formula & space group & method & result & experiment \\
\hline
Zr4VOs5 & P4/m, No. 83 & DFT (PBE) & mass density 13.43 g cm⁻³; decomposition energy ΔEd (compound minus competing phases) 74 meV atom⁻¹; atomization energy per atom 7.64 eV atom⁻¹; N(EF) 0.42 per eV per atom & - \\
RbAuSe & Pmma, No. 51 & DFT (r2SCAN) & mass density 5.75 g cm⁻³; decomposition energy ΔEd (compound minus competing phases) 18 meV atom⁻¹; atomization energy per atom 3.07 eV atom⁻¹ & - \\
FeSi & P21/c, No. 14 & DFT (r2SCAN) & mass density 6.36 g cm⁻³; decomposition energy ΔEd (compound minus competing phases) 45 meV atom⁻¹; atomization energy per atom 4.90 eV atom⁻¹; N(EF) 0.41 per eV per atom & FeSi (FeSi type, P213): density 6.171 g/cm³ (X-ray) \\
Zr6Fe17Ir6 & Fm-3m, No. 225 & DFT (r2SCAN) & mass density 10.09 g cm⁻³; decomposition energy ΔEd (compound minus competing phases) 105 meV atom⁻¹; atomization energy per atom 5.68 eV atom⁻¹; N(EF) 0.51 per eV per atom & - \\
Cs3Bi2 & P63mc, No. 186 & DFT (PBEsol) & mass density 5.62 g cm⁻³ & - \\
CrFe & P4/mmm, No. 123 & DFT (PBE) & mass density 8.06 g cm⁻³; decomposition energy ΔEd (compound minus competing phases) 124 meV atom⁻¹; atomization energy per atom 4.39 eV atom⁻¹; N(EF) 1.03 per eV per atom & - \\
KFeF4 & Pnma, No. 62 & r2SCAN+U+rVV10 & mass density 3.22 g cm⁻³; decomposition energy ΔEd (compound minus competing phases) -8 meV atom⁻¹ & - \\
Mn3Co5B2 & P4/mbm, No. 127 & DFT (r2SCAN) & mass density 7.80 g cm⁻³; atomization energy per atom 4.76 eV atom⁻¹; N(EF) 0.56 per eV per atom & - \\